Relaxed structures from a DFT study of Ru substituting for Ni at the coincidence interface of NiAl(110) with Ta-terminated WC-type TaN(0001)

They can include metastable forms and reference structures, such as a clean host or a free molecule. Learned potentials proposed many of the starting structures, and made any amorphous part.

A slab (Al78N60Ni77RuTa80), relaxed in r2SCAN with the first 66 atoms held:
296
Lattice="-8.5906 8.0993 0 -5.7271 -12.149 0 0 0 34.22" pbc="T T F"
N -5.776 -12.077 13.678
N -7.926 -10.06 13.691
N -5.057 -9.253 13.666
N -7.192 -7.238 13.715
N -4.347 -6.405 13.658
N -9.377 -5.212 13.719
N -6.496 -4.389 13.7
N -3.619 -3.574 13.664
N -11.529 -3.186 13.681
N -8.662 -2.391 13.712
N -5.774 -1.571 13.706
N -2.891 -0.736 13.701
N -10.801 -0.348 13.687
N -7.946 0.446 13.712
N -5.075 1.257 13.721
N -10.095 2.502 13.665
N -7.24 3.281 13.685
N -4.354 4.089 13.689
N -9.35 5.323 13.689
N -6.504 6.116 13.692
Ta -6.258 -10.439 15.127
Ta -10.57 -6.49 15.116
Ta -4.807 -4.744 15.087
Ta -12.706 -4.4 15.136
Ta -1.972 -3.976 15.134
Ta -4.045 -1.955 15.143
Ta -12.017 -1.556 15.139
Ta -1.183 -1.141 15.142
Ta -11.3 1.288 15.13
Ta -8.502 2.066 15.136
Ta -8.389 -8.433 15.154
Ta -5.473 -7.631 15.151
Ta -7.681 -5.612 15.211
Ta -9.924 -3.611 15.167
Ta -6.971 -2.798 15.161
Ta -9.159 -0.771 15.153
Ta -6.274 0.002 15.209
Ta -3.388 0.92 15.209
Ta -5.632 2.887 15.154
Ta -7.689 4.861 15.161
Ni -6.776 -7.657 17.292
Ni -6.16 -3.87 17.343
Ni -3.618 -3.742 17.341
Ni -8.66 -3.427 17.311
Ni -9.226 4.608 17.335
Al -5 -9.488 17.447
Ni -9.249 -7.402 17.401
Al -4.876 -5.99 17.439
Ni -12.14 -3.371 17.392
Ni -11.786 0.283 17.415
Ni -0.622 0.339 17.368
Ni -8.971 0.642 17.386
Ni -6.026 4.74 17.429
Al -7.783 -9.829 17.483
Al -10.506 -5.218 17.467
Al -10.401 -1.681 17.462
Al -2.237 -1.731 17.526
Al -7.613 -1.33 17.498
Al -10.517 2.52 17.458
Al -7.501 2.811 17.491
Al -7.726 6.531 17.461
Al -5.051 -1.598 17.575
Ni -3.52 0.257 17.595
Ni -6.215 0.777 17.558
Al -4.656 2.576 17.6
Al -7.745 -5.571 17.841
Ru -8.614 -2.412 4.677
Ta -6.251 -10.471 6.498
Ta -8.404 -8.444 6.504
Ta -5.542 -7.634 6.499
Ta -10.562 -6.447 6.507
Ta -7.695 -5.596 6.495
Ta -4.809 -4.813 6.505
Ta -12.718 -4.409 6.505
Ta -1.958 -3.992 6.504
Ta -9.84 -3.592 6.486
Ta -6.97 -2.778 6.491
Ta -4.091 -1.962 6.509
Ta -11.97 -1.57 6.495
Ta -1.247 -1.157 6.502
Ta -9.12 -0.762 6.483
Ta -6.271 0.04 6.505
Ta -3.405 0.864 6.503
Ta -11.278 1.282 6.502
Ta -8.403 2.094 6.508
Ta -5.549 2.878 6.507
Ta -7.691 4.909 6.505
N -5.781 -12.094 7.971
N -7.931 -10.068 7.966
N -5.063 -9.257 7.955
N -7.215 -7.228 7.957
N -4.347 -6.419 7.971
N -9.359 -5.228 7.982
N -6.492 -4.414 7.983
N -3.629 -3.586 7.972
N -11.528 -3.184 7.979
N -8.646 -2.377 7.973
N -5.767 -1.553 7.988
N -2.916 -0.753 7.976
N -10.809 -0.346 7.976
N -7.918 0.469 7.983
N -5.069 1.265 7.967
N -10.076 2.488 7.97
N -7.215 3.292 7.977
N -4.354 4.101 7.974
N -9.359 5.322 7.972
N -6.5 6.123 7.973
Ta -6.262 -10.469 9.373
Ta -8.41 -8.447 9.38
Ta -5.546 -7.634 9.373
Ta -10.557 -6.425 9.383
Ta -7.694 -5.613 9.383
Ta -4.831 -4.799 9.377
Ta -12.704 -4.398 9.378
Ta -1.964 -3.989 9.377
Ta -9.843 -3.592 9.385
Ta -6.976 -2.779 9.389
Ta -4.114 -1.964 9.384
Ta -11.989 -1.562 9.374
Ta -1.249 -1.154 9.38
Ta -9.125 -0.754 9.384
Ta -6.262 0.056 9.389
Ta -3.397 0.869 9.384
Ta -11.272 1.272 9.375
Ta -8.409 2.079 9.382
Ta -5.546 2.888 9.385
Ta -7.693 4.915 9.381
N -5.782 -12.089 10.821
N -7.933 -10.066 10.826
N -5.067 -9.255 10.817
N -7.217 -7.228 10.83
N -4.352 -6.421 10.815
N -9.36 -5.213 10.836
N -6.505 -4.4 10.833
N -3.633 -3.581 10.822
N -11.511 -3.185 10.827
N -8.648 -2.377 10.831
N -5.783 -1.562 10.838
N -2.917 -0.746 10.831
N -10.794 -0.35 10.824
N -7.929 0.456 10.835
N -5.067 1.266 10.839
N -10.078 2.487 10.822
N -7.215 3.291 10.83
N -4.352 4.098 10.83
N -9.36 5.326 10.824
N -6.5 6.126 10.828
Ta -4.83 -4.795 12.25
Ta -6.259 -10.465 12.258
Ta -8.408 -8.447 12.272
Ta -5.545 -7.629 12.259
Ta -10.557 -6.43 12.267
Ta -7.694 -5.613 12.291
Ta -12.704 -4.4 12.261
Ta -1.963 -3.984 12.254
Ta -9.843 -3.594 12.275
Ta -6.981 -2.778 12.277
Ta -4.109 -1.957 12.271
Ta -11.988 -1.561 12.259
Ta -1.245 -1.149 12.267
Ta -9.127 -0.76 12.272
Ta -6.261 0.051 12.289
Ta -3.396 0.87 12.285
Ta -11.273 1.276 12.255
Ta -8.412 2.075 12.267
Ta -5.548 2.879 12.277
Ta -7.694 4.914 12.267
Ni -3.433 -5.671 19.427
Al -13.464 -3.558 19.446
Ni -11.989 -1.539 19.428
Ni -6.35 -9.679 19.49
Al -4.866 -7.684 19.484
Al -10.544 -7.57 19.538
Ni -11.952 -5.515 19.451
Al -4.858 -3.614 19.5
Al -2.026 -3.606 19.46
Al -10.515 -3.492 19.491
Ni -9.03 -1.503 19.518
Al -2.006 0.424 19.512
Al -10.498 0.479 19.461
Al -7.672 0.559 19.532
Ni -9.086 2.553 19.452
Al -7.676 4.61 19.461
Ni -9.181 6.548 19.458
Al -7.747 -7.637 19.556
Ni -6.206 -5.634 19.611
Al -7.645 -3.536 19.558
Ni -3.512 -1.571 19.589
Ni -6.288 -1.503 19.625
Al -4.864 0.502 19.598
Ni -3.386 2.482 19.602
Ni -6.217 2.578 19.57
Ni -9.199 -5.559 19.651
Al -4.831 -9.634 21.502
Ni -6.258 -7.599 21.539
Ni -12.011 -3.539 21.477
Ni -3.411 -3.531 21.519
Al -10.551 -1.541 21.526
Al -1.968 -1.542 21.531
Ni -11.965 0.467 21.481
Ni -9.134 0.492 21.541
Ni -0.54 0.488 21.512
Al -10.564 2.516 21.49
Al -7.717 2.528 21.54
Ni -9.139 4.539 21.469
Ni -6.28 4.524 21.528
Al -7.706 6.569 21.492
Al -7.692 -9.632 21.569
Ni -9.147 -7.584 21.587
Al -10.614 -5.571 21.581
Al -7.691 -5.586 21.582
Al -4.79 -5.597 21.558
Ni -9.134 -3.579 21.559
Ni -6.253 -3.577 21.578
Al -7.718 -1.538 21.608
Al -4.864 -1.531 21.613
Ni -6.293 0.51 21.602
Ni -3.404 0.477 21.584
Al -4.832 2.519 21.591
Al -4.815 -7.604 23.538
Al -13.424 -3.554 23.531
Al -1.958 -3.556 23.536
Al -7.722 4.535 23.543
Ni -6.252 -9.622 23.554
Al -7.688 -7.601 23.573
Ni -12.033 -5.596 23.574
Ni -9.149 -5.594 23.597
Ni -6.245 -5.572 23.591
Ni -3.379 -5.573 23.566
Al -10.589 -3.565 23.558
Al -7.708 -3.563 23.587
Al -4.813 -3.552 23.573
Ni -11.985 -1.535 23.579
Ni -6.292 -1.544 23.635
Ni -3.37 -1.517 23.58
Al -10.572 0.484 23.551
Al -7.722 0.477 23.591
Al -4.835 0.491 23.589
Al -1.953 0.503 23.561
Ni -9.149 2.506 23.565
Ni -6.293 2.5 23.588
Ni -3.4 2.524 23.585
Al -4.861 4.535 23.58
Ni -9.119 6.58 23.551
Ni -9.158 -1.549 23.655
Al -7.695 -9.616 25.583
Al -4.857 -9.63 25.565
Ni -9.136 -7.587 25.574
Ni -6.249 -7.596 25.563
Al -10.596 -5.59 25.601
Al -7.694 -5.579 25.601
Al -4.815 -5.578 25.589
Ni -12.026 -3.551 25.56
Ni -9.155 -3.579 25.571
Ni -3.376 -3.551 25.569
Ni -6.248 -3.547 25.57
Al -4.8 -1.531 25.586
Al -1.948 -1.538 25.587
Ni -12 0.472 25.562
Ni -9.154 0.487 25.58
Ni -6.266 0.472 25.576
Ni -3.377 0.493 25.572
Ni -0.535 0.496 25.567
Al -10.566 2.508 25.595
Al -7.71 2.501 25.605
Al -4.834 2.514 25.598
Ni -9.137 4.518 25.566
Ni -6.296 4.524 25.572
Al -7.717 6.556 25.59
Al -10.552 -1.547 25.697
Al -7.743 -1.543 25.71
Ni -6.289 -9.625 27.502
Ni -12.049 -5.607 27.513
Ni -6.237 -5.583 27.5
Ni -3.412 -5.586 27.513
Ni -9.145 -5.514 27.513
Ni -12.117 -1.543 27.496
Ni -6.159 -1.536 27.497
Ni -3.365 -1.54 27.508
Ni -9.143 2.429 27.53
Ni -6.241 2.521 27.509
Ni -3.384 2.531 27.502
Ni -9.143 6.55 27.517
Al -10.633 -3.563 27.642
Al -7.657 -3.554 27.64
Al -7.65 0.477 27.65
Al -10.559 -7.588 27.68
Al -7.708 -7.578 27.683
Al -4.853 -7.604 27.709
Al -13.457 -3.571 27.711
Al -4.808 -3.563 27.704
Al -1.953 -3.59 27.697
Al -10.617 0.464 27.65
Al -4.805 0.498 27.701
Al -1.967 0.495 27.698
Al -7.723 4.502 27.691

A slab (Al78N60Ni77RuTa80), relaxed in r2SCAN with the first 66 atoms held:
296
Lattice="-8.5906 8.0993 0 -5.7271 -12.149 0 0 0 34.22" pbc="T T F"
N -5.776 -12.077 13.678
N -7.926 -10.06 13.691
N -5.057 -9.253 13.666
N -7.192 -7.238 13.715
N -4.347 -6.405 13.658
N -9.377 -5.212 13.719
N -6.496 -4.389 13.7
N -3.619 -3.574 13.664
N -11.529 -3.186 13.681
N -8.662 -2.391 13.712
N -5.774 -1.571 13.706
N -2.891 -0.736 13.701
N -10.801 -0.348 13.687
N -7.946 0.446 13.712
N -5.075 1.257 13.721
N -10.095 2.502 13.665
N -7.24 3.281 13.685
N -4.354 4.089 13.689
N -9.35 5.323 13.689
N -6.504 6.116 13.692
Ta -6.258 -10.439 15.127
Ta -10.57 -6.49 15.116
Ta -4.807 -4.744 15.087
Ta -12.706 -4.4 15.136
Ta -1.972 -3.976 15.134
Ta -4.045 -1.955 15.143
Ta -12.017 -1.556 15.139
Ta -1.183 -1.141 15.142
Ta -11.3 1.288 15.13
Ta -8.502 2.066 15.136
Ta -8.389 -8.433 15.154
Ta -5.473 -7.631 15.151
Ta -7.681 -5.612 15.211
Ta -9.924 -3.611 15.167
Ta -6.971 -2.798 15.161
Ta -9.159 -0.771 15.153
Ta -6.274 0.002 15.209
Ta -3.388 0.92 15.209
Ta -5.632 2.887 15.154
Ta -7.689 4.861 15.161
Ni -6.776 -7.657 17.292
Ni -6.16 -3.87 17.343
Ni -3.618 -3.742 17.341
Ni -8.66 -3.427 17.311
Ni -9.226 4.608 17.335
Al -5 -9.488 17.447
Ni -9.249 -7.402 17.401
Al -4.876 -5.99 17.439
Ni -12.14 -3.371 17.392
Ni -11.786 0.283 17.415
Ni -0.622 0.339 17.368
Ni -8.971 0.642 17.386
Ni -6.026 4.74 17.429
Al -7.783 -9.829 17.483
Al -10.506 -5.218 17.467
Al -10.401 -1.681 17.462
Al -2.237 -1.731 17.526
Al -7.613 -1.33 17.498
Al -10.517 2.52 17.458
Al -7.501 2.811 17.491
Al -7.726 6.531 17.461
Al -5.051 -1.598 17.575
Ni -3.52 0.257 17.595
Ni -6.215 0.777 17.558
Al -4.656 2.576 17.6
Al -7.745 -5.571 17.841
Ru -11.077 -4.749 4.711
Ta -6.26 -10.469 6.503
Ta -8.403 -8.447 6.508
Ta -5.535 -7.637 6.511
Ta -10.542 -6.452 6.488
Ta -7.652 -5.623 6.493
Ta -4.823 -4.805 6.505
Ta -12.75 -4.393 6.495
Ta -1.963 -4.001 6.503
Ta -9.803 -3.567 6.496
Ta -6.97 -2.78 6.512
Ta -4.11 -1.971 6.502
Ta -11.989 -1.542 6.478
Ta -1.252 -1.164 6.505
Ta -9.125 -0.755 6.509
Ta -6.26 0.056 6.507
Ta -3.395 0.866 6.508
Ta -11.272 1.266 6.503
Ta -8.41 2.077 6.508
Ta -5.543 2.89 6.511
Ta -7.711 4.887 6.483
N -7.931 -10.066 7.973
N -5.066 -9.254 7.965
N -7.208 -7.232 7.971
N -4.348 -6.422 7.976
N -9.351 -5.212 7.968
N -6.492 -4.401 7.973
N -3.634 -3.588 7.968
N -11.51 -3.18 7.959
N -8.621 -2.354 7.991
N -5.78 -1.564 7.977
N -2.921 -0.754 7.973
N -10.794 -0.348 7.966
N -0.09 0.063 7.986
N -7.929 0.459 7.974
N -5.068 1.268 7.977
N -10.077 2.483 7.971
N -7.219 3.29 7.97
N -4.343 4.077 7.986
N -9.366 5.314 7.966
N -6.503 6.123 7.961
Ta -6.265 -10.469 9.379
Ta -8.409 -8.447 9.386
Ta -5.544 -7.635 9.381
Ta -10.555 -6.427 9.378
Ta -7.693 -5.612 9.384
Ta -4.828 -4.8 9.378
Ta -12.707 -4.398 9.376
Ta -1.966 -3.992 9.376
Ta -9.838 -3.588 9.382
Ta -6.975 -2.776 9.389
Ta -4.114 -1.964 9.381
Ta -11.988 -1.564 9.37
Ta -1.253 -1.156 9.381
Ta -9.123 -0.752 9.386
Ta -6.261 0.057 9.389
Ta -3.4 0.868 9.387
Ta -11.272 1.273 9.376
Ta -8.41 2.08 9.382
Ta -5.547 2.888 9.387
Ta -7.693 4.915 9.374
N -5.782 -12.09 10.822
N -7.932 -10.066 10.829
N -5.066 -9.256 10.82
N -7.216 -7.227 10.834
N -4.351 -6.42 10.818
N -9.36 -5.212 10.83
N -6.505 -4.4 10.832
N -3.634 -3.58 10.82
N -11.509 -3.185 10.819
N -8.647 -2.376 10.835
N -5.783 -1.562 10.836
N -2.919 -0.748 10.831
N -10.794 -0.351 10.823
N -7.93 0.456 10.834
N -5.068 1.268 10.839
N -10.078 2.486 10.82
N -7.217 3.292 10.828
N -4.353 4.099 10.831
N -9.36 5.324 10.822
N -6.499 6.127 10.819
Ta -6.259 -10.466 12.26
Ta -8.408 -8.446 12.274
Ta -5.544 -7.629 12.262
Ta -10.557 -6.429 12.265
Ta -7.694 -5.613 12.291
Ta -4.83 -4.795 12.251
Ta -12.703 -4.401 12.258
Ta -1.963 -3.984 12.254
Ta -9.843 -3.594 12.274
Ta -6.981 -2.778 12.28
Ta -4.109 -1.957 12.271
Ta -11.988 -1.562 12.259
Ta -1.245 -1.15 12.267
Ta -9.127 -0.76 12.275
Ta -6.261 0.051 12.289
Ta -3.397 0.87 12.286
Ta -11.273 1.276 12.256
Ta -8.413 2.075 12.267
Ta -5.548 2.88 12.278
Ta -7.694 4.914 12.265
Ni -3.433 -5.67 19.427
Al -13.464 -3.557 19.446
Ni -11.989 -1.538 19.428
Ni -6.35 -9.678 19.49
Al -4.866 -7.683 19.484
Al -10.544 -7.568 19.537
Ni -11.952 -5.514 19.451
Al -4.859 -3.612 19.5
Al -2.026 -3.605 19.46
Al -10.516 -3.491 19.491
Ni -9.031 -1.502 19.518
Al -2.006 0.426 19.512
Al -10.498 0.48 19.461
Al -7.673 0.56 19.532
Ni -9.087 2.554 19.451
Al -7.676 4.611 19.461
Ni -9.181 6.55 19.458
Al -7.747 -7.636 19.556
Ni -6.206 -5.632 19.611
Al -7.645 -3.535 19.558
Ni -3.512 -1.569 19.589
Ni -6.288 -1.501 19.625
Al -4.863 0.504 19.597
Ni -3.385 2.484 19.602
Ni -6.217 2.579 19.569
Ni -9.199 -5.558 19.651
Al -4.831 -9.631 21.502
Ni -6.258 -7.596 21.539
Ni -12.012 -3.537 21.476
Ni -3.411 -3.528 21.519
Al -10.552 -1.539 21.525
Al -1.968 -1.54 21.531
Ni -11.965 0.469 21.481
Ni -9.134 0.495 21.541
Ni -0.54 0.49 21.511
Al -10.565 2.518 21.489
Al -7.718 2.531 21.54
Ni -9.14 4.542 21.468
Ni -6.28 4.526 21.528
Al -7.706 6.572 21.492
Al -7.692 -9.629 21.568
Ni -9.147 -7.582 21.587
Al -10.614 -5.569 21.581
Al -7.691 -5.583 21.581
Al -4.791 -5.595 21.557
Ni -9.134 -3.577 21.558
Ni -6.253 -3.575 21.577
Al -7.718 -1.536 21.608
Al -4.864 -1.528 21.612
Ni -6.293 0.513 21.601
Ni -3.404 0.48 21.584
Al -4.833 2.521 21.591
Al -4.815 -7.6 23.537
Al -13.424 -3.551 23.53
Al -1.958 -3.552 23.536
Al -7.722 4.538 23.542
Ni -6.252 -9.618 23.554
Al -7.688 -7.598 23.573
Ni -12.033 -5.592 23.573
Ni -9.149 -5.59 23.596
Ni -6.245 -5.569 23.591
Ni -3.379 -5.569 23.565
Al -10.589 -3.561 23.557
Al -7.708 -3.56 23.586
Al -4.814 -3.549 23.572
Ni -11.985 -1.531 23.578
Ni -6.292 -1.54 23.634
Ni -3.371 -1.513 23.579
Al -10.573 0.487 23.55
Al -7.723 0.481 23.591
Al -4.836 0.495 23.588
Al -1.954 0.507 23.56
Ni -9.149 2.51 23.565
Ni -6.294 2.504 23.588
Ni -3.4 2.528 23.584
Al -4.862 4.539 23.579
Ni -9.119 6.584 23.551
Ni -9.158 -1.545 23.654
Al -7.696 -9.612 25.582
Al -4.858 -9.626 25.565
Ni -9.136 -7.583 25.573
Ni -6.249 -7.592 25.563
Al -10.597 -5.586 25.6
Al -7.695 -5.575 25.601
Al -4.815 -5.574 25.589
Ni -9.156 -3.575 25.57
Ni -12.027 -3.546 25.559
Ni -6.248 -3.543 25.57
Ni -3.377 -3.547 25.569
Al -4.801 -1.527 25.585
Al -1.948 -1.533 25.586
Ni -12.001 0.476 25.562
Ni -9.154 0.491 25.579
Ni -6.266 0.477 25.575
Ni -3.377 0.497 25.571
Ni -0.536 0.501 25.566
Al -10.566 2.513 25.594
Al -7.71 2.505 25.604
Al -4.835 2.518 25.597
Ni -9.137 4.522 25.565
Ni -6.296 4.528 25.571
Al -7.717 6.56 25.589
Al -10.552 -1.543 25.696
Al -7.743 -1.539 25.71
Ni -6.289 -9.621 27.501
Ni -12.049 -5.603 27.512
Ni -6.238 -5.579 27.499
Ni -3.412 -5.581 27.512
Ni -9.145 -5.51 27.513
Ni -12.117 -1.538 27.495
Ni -6.159 -1.532 27.497
Ni -3.365 -1.536 27.508
Ni -9.143 2.434 27.529
Ni -6.242 2.526 27.508
Ni -3.385 2.535 27.501
Ni -9.143 6.555 27.516
Al -10.633 -3.559 27.642
Al -7.657 -3.55 27.64
Al -10.618 0.468 27.65
Al -7.65 0.482 27.649
Al -10.559 -7.583 27.68
Al -7.708 -7.573 27.682
Al -4.853 -7.599 27.708
Al -13.457 -3.566 27.71
Al -4.809 -3.558 27.703
Al -1.954 -3.585 27.696
Al -4.806 0.503 27.7
Al -1.967 0.5 27.697
Al -7.723 4.507 27.691

A slab (Al78N60Ni77RuTa80), relaxed in r2SCAN with the first 66 atoms held:
296
Lattice="-8.5906 8.0993 0 -5.7271 -12.149 0 0 0 34.22" pbc="T T F"
N -5.776 -12.077 13.678
N -7.926 -10.06 13.691
N -5.057 -9.253 13.666
N -7.192 -7.238 13.715
N -4.347 -6.405 13.658
N -9.377 -5.212 13.719
N -6.496 -4.389 13.7
N -3.619 -3.574 13.664
N -11.529 -3.186 13.681
N -8.662 -2.391 13.712
N -5.774 -1.571 13.706
N -2.891 -0.736 13.701
N -10.801 -0.348 13.687
N -7.946 0.446 13.712
N -5.075 1.257 13.721
N -10.095 2.502 13.665
N -7.24 3.281 13.685
N -4.354 4.089 13.689
N -9.35 5.323 13.689
N -6.504 6.116 13.692
Ta -6.258 -10.439 15.127
Ta -10.57 -6.49 15.116
Ta -4.807 -4.744 15.087
Ta -12.706 -4.4 15.136
Ta -1.972 -3.976 15.134
Ta -4.045 -1.955 15.143
Ta -12.017 -1.556 15.139
Ta -1.183 -1.141 15.142
Ta -11.3 1.288 15.13
Ta -8.502 2.066 15.136
Ta -8.389 -8.433 15.154
Ta -5.473 -7.631 15.151
Ta -7.681 -5.612 15.211
Ta -9.924 -3.611 15.167
Ta -6.971 -2.798 15.161
Ta -9.159 -0.771 15.153
Ta -6.274 0.002 15.209
Ta -3.388 0.92 15.209
Ta -5.632 2.887 15.154
Ta -7.689 4.861 15.161
Ni -6.776 -7.657 17.292
Ni -6.16 -3.87 17.343
Ni -3.618 -3.742 17.341
Ni -8.66 -3.427 17.311
Ni -9.226 4.608 17.335
Al -5 -9.488 17.447
Ni -9.249 -7.402 17.401
Al -4.876 -5.99 17.439
Ni -12.14 -3.371 17.392
Ni -11.786 0.283 17.415
Ni -0.622 0.339 17.368
Ni -8.971 0.642 17.386
Ni -6.026 4.74 17.429
Al -7.783 -9.829 17.483
Al -10.506 -5.218 17.467
Al -10.401 -1.681 17.462
Al -2.237 -1.731 17.526
Al -7.613 -1.33 17.498
Al -10.517 2.52 17.458
Al -7.501 2.811 17.491
Al -7.726 6.531 17.461
Al -5.051 -1.598 17.575
Ni -3.52 0.257 17.595
Ni -6.215 0.777 17.558
Al -4.656 2.576 17.6
Al -7.745 -5.571 17.841
Ta -6.258 -10.475 6.503
Ta -8.406 -8.45 6.508
Ta -5.543 -7.64 6.502
Ta -10.552 -6.427 6.508
Ta -7.691 -5.615 6.509
Ta -4.827 -4.804 6.502
Ta -12.7 -4.401 6.503
Ta -1.962 -3.995 6.5
Ta -9.836 -3.592 6.508
Ta -6.974 -2.78 6.509
Ta -4.111 -1.969 6.506
Ta -11.984 -1.567 6.502
Ta -1.247 -1.16 6.503
Ta -9.12 -0.757 6.507
Ta -6.257 0.053 6.511
Ta -3.395 0.864 6.509
Ta -11.268 1.269 6.5
Ta -8.404 2.077 6.505
Ta -5.541 2.887 6.509
Ta -7.688 4.913 6.504
N -5.781 -12.094 7.971
N -7.931 -10.069 7.976
N -5.066 -9.259 7.97
N -7.215 -7.234 7.976
N -4.35 -6.424 7.968
N -12.223 -6.021 7.973
N -9.361 -5.211 7.978
N -6.5 -4.399 7.976
N -3.634 -3.587 7.97
N -11.507 -3.186 7.973
N -8.645 -2.376 7.978
N -5.783 -1.565 7.979
N -2.918 -0.753 7.975
N -10.791 -0.351 7.971
N -7.928 0.458 7.977
N -5.066 1.268 7.98
N -10.075 2.485 7.969
N -7.212 3.293 7.975
N -4.35 4.103 7.978
N -9.36 5.32 7.97
Ta -6.262 -10.47 9.376
Ta -8.41 -8.447 9.384
Ta -5.546 -7.635 9.376
Ta -10.557 -6.424 9.383
Ta -7.695 -5.612 9.387
Ta -4.831 -4.8 9.374
Ta -12.704 -4.398 9.377
Ta -1.965 -3.99 9.373
Ta -9.841 -3.589 9.384
Ta -6.978 -2.778 9.386
Ta -4.114 -1.965 9.381
Ta -11.988 -1.563 9.376
Ta -1.249 -1.156 9.378
Ta -9.125 -0.754 9.383
Ta -6.262 0.056 9.39
Ta -3.398 0.868 9.387
Ta -11.272 1.273 9.372
Ta -8.409 2.08 9.379
Ta -5.546 2.889 9.386
Ta -7.693 4.916 9.378
N -5.781 -12.09 10.821
N -7.933 -10.067 10.83
N -5.067 -9.255 10.82
N -7.217 -7.228 10.834
N -4.351 -6.42 10.815
N -9.36 -5.211 10.836
N -6.505 -4.399 10.831
N -3.634 -3.581 10.818
N -11.509 -3.185 10.825
N -8.648 -2.376 10.834
N -5.784 -1.563 10.836
N -2.918 -0.748 10.831
N -10.793 -0.349 10.823
N -7.93 0.457 10.834
N -5.067 1.267 10.839
N -10.078 2.487 10.818
N -7.216 3.291 10.829
N -4.353 4.099 10.832
N -9.36 5.325 10.822
N -6.499 6.127 10.825
Ta -4.83 -4.795 12.249
Ta -6.259 -10.466 12.259
Ta -8.408 -8.447 12.274
Ta -5.544 -7.629 12.261
Ta -10.557 -6.429 12.268
Ta -7.693 -5.613 12.292
Ta -12.704 -4.401 12.261
Ta -1.963 -3.984 12.253
Ta -9.843 -3.593 12.277
Ta -6.981 -2.778 12.279
Ta -4.11 -1.957 12.27
Ta -11.988 -1.561 12.26
Ta -1.246 -1.15 12.267
Ta -9.127 -0.759 12.274
Ta -6.261 0.051 12.289
Ta -3.397 0.869 12.286
Ta -11.273 1.277 12.254
Ta -8.413 2.075 12.266
Ta -5.548 2.88 12.277
Ta -7.694 4.914 12.266
Ni -3.433 -5.677 19.422
Al -13.465 -3.557 19.447
Ni -11.994 -1.536 19.425
Ni -6.351 -9.675 19.49
Al -4.87 -7.681 19.485
Al -10.542 -7.567 19.541
Ni -11.951 -5.514 19.452
Al -4.853 -3.612 19.505
Al -2.03 -3.604 19.465
Al -10.52 -3.491 19.492
Ni -9.031 -1.503 19.51
Al -2.003 0.427 19.509
Al -10.5 0.481 19.461
Al -7.674 0.563 19.53
Ni -9.093 2.555 19.454
Al -7.677 4.611 19.462
Ni -9.183 6.55 19.458
Al -7.747 -7.632 19.562
Ni -6.206 -5.627 19.617
Al -7.643 -3.535 19.558
Ni -3.508 -1.567 19.586
Ni -6.285 -1.499 19.618
Al -4.862 0.508 19.593
Ni -3.381 2.487 19.6
Ni -6.217 2.58 19.57
Ni -9.198 -5.555 19.654
Al -4.836 -9.627 21.5
Ni -6.254 -7.587 21.547
Ni -12.019 -3.534 21.48
Ni -3.406 -3.508 21.54
Al -10.561 -1.535 21.509
Al -1.966 -1.534 21.535
Ni -11.97 0.477 21.485
Ni -9.136 0.496 21.539
Ni -0.542 0.491 21.513
Al -10.567 2.524 21.493
Al -7.723 2.534 21.539
Ni -6.285 4.529 21.53
Ni -9.139 4.55 21.47
Al -7.706 6.575 21.496
Al -7.685 -9.624 21.573
Ni -9.145 -7.597 21.605
Al -10.614 -5.567 21.585
Al -7.694 -5.581 21.587
Al -4.786 -5.585 21.562
Ni -9.138 -3.573 21.555
Ni -6.25 -3.573 21.58
Al -7.713 -1.532 21.588
Al -4.859 -1.523 21.603
Ni -6.289 0.519 21.595
Ni -3.4 0.489 21.569
Al -4.834 2.527 21.59
Al -1.957 -3.553 23.545
Al -13.429 -3.546 23.539
Al -7.725 4.543 23.548
Ni -6.234 -9.598 23.567
Al -7.686 -7.586 23.582
Al -4.813 -7.589 23.551
Ni -12.035 -5.586 23.582
Ni -9.151 -5.572 23.602
Ni -6.246 -5.563 23.602
Ni -3.375 -5.572 23.574
Al -10.597 -3.556 23.555
Al -7.709 -3.559 23.582
Al -4.813 -3.552 23.583
Ni -12 -1.522 23.566
Ni -9.159 -1.545 23.588
Ni -6.283 -1.549 23.606
Ni -3.38 -1.52 23.584
Al -10.567 0.491 23.552
Al -7.719 0.486 23.582
Al -4.853 0.502 23.573
Al -1.941 0.513 23.551
Ni -9.149 2.509 23.57
Ni -6.306 2.521 23.584
Ni -3.399 2.549 23.591
Al -4.866 4.553 23.585
Ni -9.116 6.576 23.561
Ni -6.26 -11.64 25.582
Al -7.68 -9.58 25.61
Al -4.839 -9.611 25.599
Ni -9.14 -7.573 25.579
Ni -6.255 -7.58 25.577
Al -10.595 -5.57 25.604
Al -7.703 -5.565 25.61
Al -4.813 -5.574 25.605
Ni -9.159 -3.553 25.569
Ni -6.251 -3.556 25.585
Ni -3.377 -3.561 25.58
Ni -12.043 -3.546 25.574
Al -4.836 -1.552 25.619
Al -10.577 -1.533 25.602
Al -7.706 -1.542 25.612
Al -1.949 -1.548 25.611
Ni -11.99 0.49 25.572
Ni -9.12 0.487 25.586
Ni -6.273 0.495 25.591
Ru -3.393 0.508 25.588
Al -10.555 2.511 25.603
Al -7.713 2.518 25.608
Al -4.855 2.556 25.616
Ni -9.138 4.54 25.576
Ni -6.297 4.544 25.584
Al -7.717 6.569 25.605
Ni -6.259 -9.605 27.533
Ni -12.014 -5.576 27.523
Ni -9.152 -5.564 27.508
Ni -6.256 -5.568 27.509
Ni -3.39 -5.585 27.521
Ni -12.008 -1.52 27.516
Ni -9.139 -1.536 27.515
Ni -6.274 -1.541 27.533
Ni -3.392 -1.538 27.544
Ni -9.139 2.516 27.527
Ni -6.286 2.529 27.535
Ni -3.402 2.55 27.538
Ni -9.125 6.571 27.542
Al -7.703 -7.583 27.708
Al -4.833 -7.587 27.704
Al -7.708 -3.559 27.693
Al -4.821 -3.555 27.714
Al -1.971 -3.555 27.722
Al -13.429 -3.544 27.713
Al -10.582 -3.549 27.695
Al -10.564 0.49 27.702
Al -7.706 0.489 27.711
Al -4.857 0.501 27.72
Al -1.947 0.51 27.725
Al -7.711 4.545 27.708
Al -4.842 4.554 27.711
